W2Fe3Si [P63/mmc], (10-10) surface, 8.1 Å film by DFT-PBEsol -> density of states within about 0.2 eV of the Fermi level 1.241 states/eV per atom, spin polarisation near the Fermi level -28.13 %, largest spin moment on one atom 2.289 μB